First-principles data

Compound & Case & Functional & Remark & Energy barrier with respect to the adsorbed state [eV] & Apparent activation energy relative to the separated reactants [eV] \\
\hline
a-HfO$_{2}$ slab with 6.7 surface OH per nm² & reaction C8H11O3Si* + H2O → C8H12O3Si + OH* at a full inhibitor layer of trimethoxy(phenyl)silane (bound by SiPh(OMe)3 + H* → SiC8H11O2* + CH4O; 2.5 per nm²), 1.19 nm² cell & optB88-vdW//r2SCAN+rVV10 & r2SCAN+rVV10 missed its lab check on layers' densities and losses; a higher saddle may lie on the way; an unconfirmed saddle; one patch of a glass that a learned potential made & 1.05 & 0.40 \\
bare c-TaN(100) (distorted) & reaction RuCpEt(CO)2 → RuC9H10O2* (in which its C bonds to the surface's N; RuCpEt(CO)2 = dicarbonyl(cyclopentadienyl)(ethyl)ruthenium), 1.54 nm² cell & optB88-vdW//r2SCAN+rVV10 & r2SCAN+rVV10 missed its lab check on barriers; a structure isn't fully relaxed; its electronic state is in doubt; the ideal slab's distortion is peculiar to this cell & 0.97 & -1.68 \\